Simulation summary

Formula & System & Functional & Remark & Shift of the vacuum level from the unmodified surface (against the potential deep in the slab) [eV] \\
\hline
hydroxylated monoclinic HfO2(001), with 7.6 bridging OH per nm², after adsorbing 3.8 HF per nm² & 1.05 nm² cell & rev-vdW-DF2//r2SCAN+rVV10 & - & 0.17 \\
Si(111), each top Si atom capped by one H, after adsorption of 2.6 HCl nm⁻² & periodic surface cell, 1.15 nm² in area & HSE06//r2SCAN+rVV10 & a rebuilt layer, which a real surface needn't reach; r2SCAN+rVV10 missed its lab check on level shifts & 0.42 \\